Computed values

| Formula | Symmetry | Theory | Weighted electron mobility, the mobility times the density-of-states mass to the power 3/2 [cm²/(V s)] | Electron mobility along c, where the crystal is tetragonal, trigonal or hexagonal [cm²/(V s)] |
|---|---|---|---|---|
| AgMg2InTe4 | I-42m | PBEsol, with HSE06's band energies | 49 | 640 |